Computed values

* HfTi3Ge2 (Fmm2, orthorhombic): PET-OMat-S (machine-learned potential) G_VRH 83.24 GPa, VRH-averaged elastic modulus E 204.9 GPa, highest Gamma-point phonon wavenumber of the calculated cell 310.4 1/cm, enthalpy of mixing ΔH_mix from the I4/mcm end members Hf2Ge and Ti2Ge 20.46 meV atom⁻¹, VRH Poisson's ratio 0.231, aggregate compressional wave velocity VP 5.627 km/s
* Mo2Al3 (C2/m): SevenNet-l3i5 (machine-learned potential) (remark: doubtful: it relaxed to a cell whose proportions differ from the given one's by over 8%) G_VRH 38.50 GPa, VRH-averaged elastic modulus E 105.2 GPa, VRH Poisson's ratio 0.366, aggregate compressional wave velocity VP 5.605 km/s, aggregate shear-wave velocity VS 2.574 km/s, Debye temperature ΘD from the average sound velocity 345.6 K
* In4Al2AsP5 (P3m1, trigonal): PET-MAD-S 1.6 (machine-learned potential) G_VRH 33.21 GPa, VRH-averaged elastic modulus E 85.60 GPa, C11 117.2 GPa, C12 46.45 GPa, C13 36.95 GPa, C33 132.6 GPa
* TlAsTe2 (R3m, rhombohedral): PBEsol G_VRH 19.61 GPa, VRH-averaged elastic modulus E 50.35 GPa, C11 63.17 GPa, C12 25.00 GPa, C13 27.97 GPa, C33 61.19 GPa